{"compound": "amorphous phase of InGaZnO4 (270 K/ps quench)", "system": "O atom (bonded to 1 In, 1 Ga and 1 Zn; 3.05 Å from the defect) at an O vacancy (charge 0; the missing O was bonded to 2 In and 2 Zn; nearest metals Zn at 1.5 Å, Zn at 1.9 Å, In at 1.9 Å, In at 2.4 Å and Ga at 3.5 Å)", "method": "HSE06 on r²SCAN geometries", "remark": "such values missed their lab check; a learned potential made the glass", "quadrupole coupling C_Q of ¹⁷O [MHz]": 5.08}
{"compound": "amorphous In-Ga-Zn oxide (In:Ga:Zn = 2:1:3)", "system": "O atom (bonded to 2 In, 1 Ga and 1 Zn; 3.61 Å from the defect) at interstitial H (charge +1; as a hydroxyl; nearest metals Ga at 2.4 Å, In at 2.6 Å, In at 2.7 Å, In at 2.8 Å and In at 3.1 Å)", "method": "r²SCAN", "remark": "such values missed their lab check; a learned potential made the glass", "quadrupole coupling C_Q of ¹⁷O [MHz]": -2.36, "field-gradient asymmetry η": 0.61}
{"compound": "a-InZnO (In:Zn = 1:3)", "system": "O atom (bonded to 3 In and 1 Zn at 1.98 to 2.40 Å), pristine, quenched model 1", "method": "r²SCAN with semicore states", "remark": "such values missed their lab check; a learned potential made the glass", "quadrupole coupling C_Q of ¹⁷O [MHz]": -0.96}
{"compound": "amorphous 5:1:6 indium-gallium-zinc oxide", "system": "O atom (bonded to 2 In, 1 Ga and 1 Zn; 3.01 Å from the defect) at interstitial H (charge -1; as a hydroxyl; nearest metals In at 2.6 Å, In at 2.7 Å, In at 2.7 Å, Zn at 2.8 Å and Ga at 2.9 Å)", "method": "r²SCAN", "remark": "such values missed their lab check; a learned potential made the glass; metals trap two of the electrons, and in HSE06 such forms are almost never as stable as charge +1; includes a lasting rearrangement of the glass", "quadrupole coupling C_Q of ¹⁷O [MHz]": 3.04, "field-gradient asymmetry η": 0.59}